Mg2ZnCd3SSe5 (space group P3m1) was studied in PET-OMAD-S (machine-learned potential), where its shear modulus (Hill average) equals 13.89 GPa, its Young's modulus (Hill average) equals 38.19 GPa, its elastic constant C11 equals 67.79 GPa, its elastic constant C12 equals 42.55 GPa, its elastic constant C13 equals 37.54 GPa and its elastic constant C33 equals 87.16 GPa.